Q: What does r2SCAN+rVV10 give for the etch reaction GaF3(s) + Htfac(g) → GaF2(tfac)(g) + HF(g) (tfac = trifluoroacetylacetonate) of bulk GaF3 [R-3c]?
A: The energy of the overall reaction per atom removed is 1.99 eV.

Q: What does ωB97M-V//r2SCAN+rVV10 give for the reaction Ca* + 2 F* + H2(g) → Ca vacancy + CaHF(g) + HF(g) at a top Ca atom (originally bonded to 7 F) on CaF2(111) (1.52 nm² cell) (remark: r2SCAN+rVV10 missed its lab check on which materials etch)?
A: The energy of the overall reaction per atom removed is 8.76 eV.

Task: estimate the rev-vdW-DF2//r2SCAN+rVV10 result for the reaction Hf* + 4 F* + 3 HNMe2(g) → Hf vacancy + HfF(NMe2)3(g) + 3 HF(g) at a top Hf atom (originally bonded to 6 F; already out on the surface, 6.3 Å from its lattice site) on fluorinated monoclinic HfO₂(1̄11) surface at a F coverage of 18.3 nm⁻² (on a reconstructed surface, cell area 1.31 nm²) (remark: r2SCAN+rVV10 missed its lab check on which materials etch; the last uptake includes an O atom's return to its site; the surface has many rebuilt forms, and lower ones may exist; the surface is metastable, as it has a lower form).
Answer: energy of the overall reaction per atom removed 5.32 eV

Q: What does rev-vdW-DF2//r2SCAN+rVV10 give for the etch reaction SnF4(s) + 2 H(Me2amd)(g) → SnF2(Me2amd)2(g) + 2 HF(g) (Me2amd = N,N'-dimethylacetamidinate) of periodic bulk crystal of SnF₄ [I4/mmm] (remark: only r2SCAN+rVV10 has a lab check's verdict)?
A: The energy of the overall reaction per atom removed is 0.77 eV.